[PET-OMat-S (machine-learned potential)] RhAg8 (I4/mmm, No. 139): bulk modulus K = 93 GPa
[SevenNet-0 (machine-learned potential)] BaSb2AlGaO7 (R3, No. 146): bulk modulus K = 53 GPa
[PET-MAD-S 1.6 (machine-learned potential)] ordered Cu2HfSe2.5S0.5 (Pm, No. 6): bulk modulus K = 42 GPa
[PBEsol] Ag2CuAl4 (Imm2, No. 44): bulk modulus K = 104 GPa
[PBEsol] ordered VCoSi0.25Ge0.75 (P-43m, No. 215): bulk modulus K = 199 GPa
[PET-OMat-S+D3(BJ) (machine-learned potential)] MgHg2STe2 (P1, No. 1): bulk modulus K = 43 GPa
[PET-MAD-S 1.6 (machine-learned potential)] LiAg4Cu (Amm2, No. 38): bulk modulus K = 81 GPa
[r2SCAN] Ti2NbCo (Cmmm, No. 65): bulk modulus K = 161 GPa